{"compound": "otherwise H-terminated Ge(001)-(2×1)", "system": "reaction SiH2* → Si* + H2(g) (elimination from an adsorbed fragment; the group's H leaves with one of its own H atoms) bridging neighbouring atoms of two dimers in one row (Ge and Ge), surface supercell of 2.56 nm²", "method": "r2SCAN+rVV10", "TS distance between the two H atoms that become bonded [Å]": 1.06, "transition-state interatomic distance of the Si–H bond broken in the reaction, smaller of two values [Å]": 1.59, "TS bond length of the longer of the two Si–H bonds that are cleaved [Å]": 1.64, "lower bound on ν‡ (imaginary mode, absolute value) [cm^-1]": 956}
{"compound": "otherwise H-covered Ge/Si(001)-(2×1) with 1 ML Ge", "system": "reaction GeH2* → Ge* + H2(g) (elimination from an adsorbed fragment; the group's H leaves with one of its own H atoms) bridging neighbouring atoms of two dimers in one row (Ge and Ge), surface supercell of 2.36 nm²", "method": "r2SCAN+rVV10", "TS distance between the two H atoms that become bonded [Å]": 1.26, "transition-state interatomic distance of the Ge–H bond broken in the reaction, smaller of two values [Å]": 1.62, "TS bond length of the longer of the two Ge–H bonds that are cleaved [Å]": 1.69, "lower bound on ν‡ (imaginary mode, absolute value) [cm^-1]": 1160}
{"compound": "otherwise H-terminated Si(001)-(2×1)", "system": "reaction GeH3* + H* → GeH2* + H2(g) (elimination from an adsorbed fragment; the group's H leaves with the other site's H, and its Ge atom bonds to that site) at the two atoms of one dimer (Si-GeH3 and Si-H), surface supercell of 2.36 nm²", "method": "r2SCAN+rVV10", "remark": "the saddle may be that of another motion", "TS distance between the two H atoms that become bonded [Å]": 0.75, "TS distance between the Ge and Si atoms that become bonded [Å]": 3.62, "d(Ge–H) at the TS (bond cleaved) [Å]": 3.18, "d(Si–H) at the TS (bond cleaved) [Å]": 3.02, "lower bound on ν‡ (imaginary mode, absolute value) [cm^-1]": 35}
{"compound": "a-SiO2 slab with 4.1 surface OH per nm²", "system": "reaction O-H* + PH3 → O-PH2* + H2, supercell area of 1.45 nm²", "method": "r2SCAN+rVV10", "remark": "one patch of a glass that a learned potential made; the slab has a lower form", "H-H separation at the saddle point (bond formed in the reaction) [Å]": 1.12, "P–O separation at the saddle point for the bond that forms [Å]": 1.93, "dTS(O–H) of the bond cleaved in the reaction [Å]": 1.14, "dTS(P–H) of the bond cleaved in the reaction [Å]": 1.73, "lower limit on the imaginary-mode wavenumber at the TS [cm^-1]": 1393}